First-principles data

tetragonal AsInS₄ [I4̄] by r2SCAN+rVV10 -> calculated minimum vertical gap between the valence and conduction bands 2.56 eV
sodalite-type Al₆Cd₄O₁₂Te by r2SCAN+rVV10, averaged at 300 K -> avg. mh* 11.28 m_e